First-principles data

VRuNiGa (I$\bar{4}$m2); DFT (PBEsol); ΔH$_f$ -0.35 eV per atom
Ga2GeBi (I-42d), (110) surface, 8.5 Å film; r2SCAN meta-GGA; surface formation energy 0.49 J m-2
TaNbInC (P-6m2); DFT (PBEsol); theoretical bandgap energy 0.00 eV
stannite Cu$_2$CdGeTe$_4$, Sc dopant on a Cd site (ScCd), site fraction 1/4; HSE06 hybrid DFT (remark: doubtful: it includes the strain energy of another functional's geometry); energy of substitution -0.88 eV